First-principles data

rhombohedral ordered CdS0.2Se0.2Te0.6 (R3m, rhombohedral) (at the lattice parameters of Hg5SSeTe3) was studied in HSE, where its calculated band gap Eg equals 0.99 eV.

orthorhombic strontium cobalt oxide (Sr2Co3O5) (Immm, orthorhombic) was studied in HISS (remark: doubtful: it relaxed to a cell whose proportions differ from the given one's by over 8%), where its calculated band gap Eg equals 2.46 eV.